{"compound": "Al₂NiTa", "system": "(110) surface slab, approximately 8 Å thick, indexed in the ordered unit cell, with Ti on the outermost Al sites", "method": "DFT-r2SCAN", "density of states within about 0.2 eV of the Fermi level [states/eV per atom]": 0.753}
{"compound": "YCo2Zn", "space_group": "R3m", "method": "DFT-r2SCAN", "density of states within about 0.2 eV of the Fermi level [states/eV per atom]": 0.486, "mean Fermi velocity [10⁵ m/s]": 4.036, "spin polarisation near the Fermi level [%]": 14.12, "largest spin moment on one atom [μB]": 1.646}
{"compound": "RhMo₂Ti₂ (110) surface", "space_group": "I4/mmm", "system": "film thickness 4.4 Å", "method": "BEEF-vdW", "density of states within about 0.2 eV of the Fermi level [states/eV per atom]": 1.340}
{"compound": "Al₃Nb₅", "system": "(101) surface slab, about 11 Å thick, with hafnium in place of the outermost niobium", "method": "DFT-r2SCAN", "density of states within about 0.2 eV of the Fermi level [states/eV per atom]": 0.837}
{"compound": "Al₂Ta₄CN (112̄0) surface", "space_group": "P3̄m1", "system": "film thickness 6.0 Å", "method": "DFT-PBEsol", "density of states within about 0.2 eV of the Fermi level [states/eV per atom]": 0.654}
{"compound": "Nb₂B₃ (001) surface", "space_group": "Cmcm", "system": "film thickness 9.3 Å", "method": "HSE12s", "density of states within about 0.2 eV of the Fermi level [states/eV per atom]": 0.240}
{"compound": "W2N3", "space_group": "P63/mmc", "system": "sheet, 2 layers", "method": "rVV10", "density of states within about 0.2 eV of the Fermi level [states/eV per atom]": 0.403}
{"compound": "Al₂CoMn₂B₂", "space_group": "Cmmm", "method": "DFT-PBEsol", "density of states within about 0.2 eV of the Fermi level [states/eV per atom]": 0.479, "spin polarisation near the Fermi level [%]": 24.26, "shear modulus (Hill average) [GPa]": 147.4, "Young's modulus (Hill average) [GPa]": 361.4, "largest spin moment on one atom [μB]": 0.330, "Poisson's ratio (Hill average)": 0.226}
{"compound": "InAu₂Pd (100) surface", "space_group": "I4̄m2", "system": "film thickness 10.3 Å", "method": "DFT-PBEsol", "remark": "doubtful", "density of states within about 0.2 eV of the Fermi level [states/eV per atom]": 0.467}
{"compound": "palladium silicide (100) surface", "space_group": "P4/nmm", "system": "film thickness 7.4 Å", "method": "TM", "density of states within about 0.2 eV of the Fermi level [states/eV per atom]": 0.340}
{"compound": "rock-salt ScAs", "space_group": "Fm-3m", "method": "DFT (LDA)", "density of states within about 0.2 eV of the Fermi level [states/eV per atom]": 0.141}
{"compound": "VHf₃S₂Se₆", "space_group": "Cm", "system": "2D sheet, layer number N = 1", "method": "r²SCAN+D3(BJ)-ATM", "density of states within about 0.2 eV of the Fermi level [states/eV per atom]": 0.199, "spin polarisation near the Fermi level [%]": 76.25, "largest spin moment on one atom [μB]": 1.273}
{"compound": "ScCaSe₂ (110) surface", "space_group": "P4/mmm", "system": "film thickness 8.4 Å", "method": "DFT-HSE06", "density of states within about 0.2 eV of the Fermi level [states/eV per atom]": 0.260}
{"compound": "Cu₆Ag", "space_group": "Immm", "method": "DFT-PBEsol", "density of states within about 0.2 eV of the Fermi level [states/eV per atom]": 0.278, "shear modulus (Hill average) [GPa]": 48.06, "Young's modulus (Hill average) [GPa]": 130.8, "Poisson's ratio (Hill average)": 0.361, "longitudinal speed of sound in a polycrystal [km/s]": 4.807, "transverse speed of sound in a polycrystal [km/s]": 2.242}
{"compound": "CuZrLa (001) surface", "space_group": "Cmcm", "system": "film thickness 7.4 Å", "method": "r²SCAN+D3(BJ)", "density of states within about 0.2 eV of the Fermi level [states/eV per atom]": 1.331}
{"compound": "Ti₂Se₃ (010) surface", "space_group": "P2₁/m", "system": "film thickness 3.5 Å", "method": "r²SCAN+D3(BJ)", "density of states within about 0.2 eV of the Fermi level [states/eV per atom]": 0.759}
{"compound": "Fe₄MoTa", "system": "(101̄0) surface slab, about 8 Å thick, with manganese in place of the outermost iron", "method": "DFT-r2SCAN", "remark": "doubtful", "density of states within about 0.2 eV of the Fermi level [states/eV per atom]": 1.016, "spin polarisation near the Fermi level [%]": -9.50, "largest spin moment on one atom [μB]": 3.690}
{"compound": "MoTiNb₂C₄ (100) surface", "space_group": "I4̄m2", "system": "film thickness 11.0 Å", "method": "SOGGA", "density of states within about 0.2 eV of the Fermi level [states/eV per atom]": 0.425}
{"compound": "GaTi₃C (100) surface", "space_group": "P4/mbm", "system": "film thickness 11.6 Å", "method": "DFT-PBEsol", "density of states within about 0.2 eV of the Fermi level [states/eV per atom]": 0.850}
{"compound": "TiPdGe", "space_group": "P63mc", "system": "(10-10) surface, 10.9 Å film", "method": "DFT-r2SCAN", "density of states within about 0.2 eV of the Fermi level [states/eV per atom]": 0.701}
{"compound": "Cu₂Ag₃Au₂ (100) surface", "space_group": "Cmmm", "system": "film thickness 10.2 Å", "method": "DFT-r2SCAN", "density of states within about 0.2 eV of the Fermi level [states/eV per atom]": 0.299}
{"compound": "B2 ZrCo", "space_group": "Pm-3m", "system": "(110) surface, 6.7 Å film", "method": "MVS", "remark": "not the ground state", "density of states within about 0.2 eV of the Fermi level [states/eV per atom]": 0.790, "spin polarisation near the Fermi level [%]": -15.17, "largest spin moment on one atom [μB]": 1.425}
{"compound": "Au3GaSn", "space_group": "P21/m", "system": "(010) surface, 6.3 Å film", "method": "DFT-PBEsol", "remark": "doubtful", "density of states within about 0.2 eV of the Fermi level [states/eV per atom]": 0.368}
{"compound": "Sn₂Ag₃Au₄ (100) surface", "space_group": "C2/m", "system": "film thickness 8.7 Å", "method": "SG4", "remark": "doubtful: the cells may differ in a second way, such as a distortion that only some of them made, so their differences needn't come from the stated change", "density of states within about 0.2 eV of the Fermi level [states/eV per atom]": 0.279}
{"compound": "NbTi₂Ge₂ (100) surface", "space_group": "P4/mbm", "system": "film thickness 13.6 Å", "method": "DFT-HSE06", "density of states within about 0.2 eV of the Fermi level [states/eV per atom]": 0.509}
{"compound": "Pd₃Mo₂", "space_group": "I4/mmm", "method": "SCAN+rVV10", "density of states within about 0.2 eV of the Fermi level [states/eV per atom]": 0.855}
{"compound": "Al₆Ta (001) surface", "space_group": "I4/mmm", "system": "film thickness 14.3 Å", "method": "r²SCAN+SOC", "density of states within about 0.2 eV of the Fermi level [states/eV per atom]": 0.553}
{"compound": "InBa₂Te₄ (001) surface", "space_group": "P2₁/m", "system": "film thickness 9.3 Å", "method": "DFT-HSE06", "density of states within about 0.2 eV of the Fermi level [states/eV per atom]": 0.062}
{"compound": "BiInO₂", "system": "(101̄0) surface slab, ~9 Å thick, indexed on the ordered crystal's axes", "method": "DFT-PBEsol", "density of states within about 0.2 eV of the Fermi level [states/eV per atom]": 0.194}
{"compound": "Ir₂BaAs₂", "space_group": "I4/mmm", "method": "r²SCAN+D3(BJ)-ATM+SOC", "density of states within about 0.2 eV of the Fermi level [states/eV per atom]": 0.522}
{"compound": "TiLaSb₂ (101) surface", "space_group": "P4/nmm", "system": "film thickness 11.9 Å", "method": "OFR2", "density of states within about 0.2 eV of the Fermi level [states/eV per atom]": 1.011}
{"compound": "FeCuSb", "space_group": "R3m", "method": "DFT-PBEsol", "density of states within about 0.2 eV of the Fermi level [states/eV per atom]": 0.664, "spin polarisation near the Fermi level [%]": -19.42, "shear modulus (Hill average) [GPa]": 41.52, "Young's modulus (Hill average) [GPa]": 110.6, "elastic constant C11 [GPa]": 171.7, "elastic constant C12 [GPa]": 97.15}